{"formula": "monoclinic SrLaScTiO₆", "sg": "Pc", "xc": "r²SCAN+U", "net spin moment [μ_B/atom]": 0.00}
{"formula": "rhombohedral Pt₃AuSb₈", "sg": "R-3", "xc": "r²SCAN+rVV10", "B_0 [GPa]": 111}
{"formula": "monoclinic Hg₂ScIn₃Sn₂S₁₂", "sg": "C2/m", "xc": "r²SCAN+rVV10", "volume [Å^3/atom]": 23.3}
{"formula": "(1 0 -1) monoclinic Ag₁₅Mg₈InGe₈Se₃₂ surface", "sg": "P2", "xc": "r²SCAN", "remark": "may be polar", "surface energy [J m⁻²]": 0.41}
{"formula": "tetragonal Sr₅Ti₂O₉", "sg": "I4/mmm", "xc": "r²SCAN+U", "density [g/cm³]": 4.94, "energy above the convex hull of competing phases [meV/atom]": 28}
{"formula": "Na2ZnGeO4", "sg": "Pc", "case": "(010) surface", "xc": "r²SCAN", "surface energy [J m⁻²]": 0.64}
{"formula": "monoclinic LaAsO₃", "sg": "P2₁/m", "xc": "r²SCAN+rVV10", "net spin moment [μ_B/atom]": 0.00}
{"formula": "Mg2ZrO4", "sg": "P4122", "xc": "r²SCAN", "volume [Å^3/atom]": 11.8}